[r2SCAN meta-GGA] N on O's site near the interface of amorphous Al2O3 on amorphous InGa3Zn2O8, 0.2 Å into the amorphous InGa3Zn2O8 from interface 1 (remark: one site in one model; a metastable level in HSE06; the glass itself may hold the carrier; includes a wider rearrangement of the stack; the same calculation in HSE06 missed its lab check): +2/+1 trap level above the valence band edge of amorphous InGa3Zn2O8 = 1.45 eV